{"compound": "monoclinic HfO₂", "space_group": "P2₁/c", "system": "interstitial iridium (Irᵢ), total magnetic moment 0 μB for q = +1 and 1 μB for q = 0", "method": "DFT-HSE06", "remark": "one charge is never the lowest (negative U); the carrier changes its orbital on the way; the host also self-traps holes; from an extrapolated curve; such barriers missed their lab check, and real ones can be far lower", "activation barrier for capture of a hole at charge 0, Marcus model [eV]": 1.55}